When rhombohedral Cd2Zn5S7 (space group R3m, No. 160) is calculated with Stillinger-Weber (force field), the elastic constant C44 is 26.82 GPa, the Poisson's ratio (Hill average) is 0.323, the longitudinal speed of sound in a polycrystal is 5.364 km/s, the transverse speed of sound in a polycrystal is 2.745 km/s and the elastic Debye temperature is 331.1 K.

When RbCr5S8 (space group C2/m) (+1.5% biaxial strain in the (001) plane, other dimensions held) is calculated with PBEsol+DMFT, the largest lasting moment of a d shell in the paramagnet is 3.092 μB and the largest instantaneous moment of a d shell is 3.309 μB.

We ran SevenNet-0 (machine-learned potential) on hexagonal LaRhZn (space group P-62m, No. 189) and found that its shear modulus (Hill average) is 15.68 GPa, its Young's modulus (Hill average) is 44.29 GPa, its elastic constant C11 is 95.22 GPa, its elastic constant C12 is 67.68 GPa, its elastic constant C13 is 83.05 GPa and its elastic constant C33 is 121.5 GPa.

When trigonal ordered WPbS2.5Se1.5 (space group P3m1, No. 156) is calculated with r²SCAN+rVV10, the volume is 22.3 Å³/atom.